Calculated properties

[transition-state theory on RPBE with r²SCAN+rVV10's prefactor] a single Ir adatom at a B step (with a triangular microfacet) of Ir(111) (remark: the same calculation in r2SCAN+rVV10 missed its lab check on barriers; the prefactor is assumed, and may be tenfold off): kex,down per path (T = 25 °C) = 49 s⁻¹, kex,down per path (T = 100 °C) = 6800 s⁻¹, kex,down per path (T = 250 °C) = 1.9e+06 s⁻¹, kex,down per path (T = 400 °C) = 4.3e+07 s⁻¹
[transition-state theory on PBEsol with r²SCAN+rVV10's prefactor] lone Al adatom at a square-microfaceted A step on Cu(111) (remark: the same calculation in r2SCAN+rVV10 missed its lab check on barriers; the prefactor is assumed, and may be tenfold off; only a scale, as the barrier is under 3 kT): kex,down per path (T = 400 °C) = 1.8e+11 s⁻¹